Simulation summary

atomic Cl adsorbed on Ru(0001) precovered with 15.7 Si per nm², 1.02 nm² cell by rev-vdW-DF2 (remark: the layer is metastable) → adsorbate net charge from Bader charge analysis -0.72 e, Δφ on adsorption -0.03 eV, highest harmonic vibrational frequency of the adsorbate 320 1/cm